Computed values

## bare (100) face of TiC, surface Ti atom (bonded to 5 C; 0.1 Å below the surface's top heavy atom; one of 13 alike)
r²SCAN on r²SCAN+rVV10 geometries results
initial-state Bader charge of Ti (no core hole): 1.74 e
Bader charge on core-ionised Ti, counting the hole's positive charge: 1.42 e

## dissociation of adsorbed BBr₃ into adsorbed BBr₂ and Br on Mo(321)
rev-vdW-DF2 results
remark: this method missed its lab check; no saddle, as the path falls straight to the products; a reactant or product has no intact minimum; further bonds break past the saddle
barrier along the proposed path, relative to the gas-phase reactant: -2.98 eV

## (101) face of alpha-cristobalite SiO₂ carrying 4.9 hydroxyls per square nanometre as single silanols, N atom (in C9H16HfN2; bonded to 2 C and Hf; accepting an H bond from O) of the adsorbed product of the step O-Hf(C5H5)(NMe2)2* + H → O-Hf(C5H5)(NMe2)(NMeCH2)* + H2 (earlier: HfCp(NMe2)3 binds at O-H and loses NMe2 as HNMe2), coverage = 0.61/nm2
r²SCAN on r²SCAN+rVV10 geometries results
remark: the product may have lower forms
initial-state Bader charge of N (no core hole): -1.30 e
Bader charge on core-ionised N, counting the hole's positive charge: -1.21 e
Bader electron gain ΔN of the adsorbate in response to core ionization (overestimates the transferred charge): 0.14

## Rh(EtCp) adsorbed on Rh(211)
optB88-vdW//rev-vdW-DF2 results
remark: the same calculation in rev-vdW-DF2 missed its lab check
E_f [reference phases: Rh(s), CH₄(g), H₂(g)]: 4.71 eV

## bare (1̄11) surface of monoclinic HfO₂, C atom (bonded to 3 H and In, and to Hf of the surface) of intact adsorbed InMe3, coverage = 0.76/nm2
HSE06 ΔSCF on r²SCAN+rVV10 geometries results
remark: its lab check passed, but had no case like this
C 1s core-electron binding energy (CEBE) from the adsorbate-free substrate's vacuum level on a scale anchored to one measured line: 288.63 eV

## MgO (100) surface, no adsorbates, reaction MgCl2(CO)* + 2 H* (on O) → Mg vacancy holding 2 H + MgCl2(CO)(g) at a top Mg atom (originally bonded to 5 O), 1.41 nm² surface cell
RPBE//r²SCAN+rVV10 results
remark: not checked against measurements; a state may be metastable
energy cost of releasing the etch product from the surface into the gas phase: 1.42 eV

## adsorbate-free Ru (0001) facet, N atom (in NH2; bonded to 2 H, and to 2 Ru of the surface; one of 2 alike) of the adsorbed product of the step N2H4 → NH2* + NH2* (N2H4 dissociates at its N-N bond), coverage = 0.99/nm2
r²SCAN ΔSCF on r²SCAN+rVV10 geometries results
remark: the product may have lower forms
N 1s core-level binding energy (CLBE, Fermi-level reference, aligned to one measured peak): 398.00 eV

## Si(100)-(2×1), with one H on each dimer atom, etch step (*Si)2(*SiH)Si(OH) + H2O(g) → (*Si)(*SiH)Si(OH)2 + *SiH (H2O breaking the Si-Si back bond), 1.18 nm² cell
HSE06-D3(BJ)//r²SCAN+rVV10 results
remark: r2SCAN+rVV10 missed its lab check on barriers
activation energy from the adsorbed state: 1.63 eV
E_TS (relative to separated reactants): 1.16 eV
E_a (reverse): 1.35 eV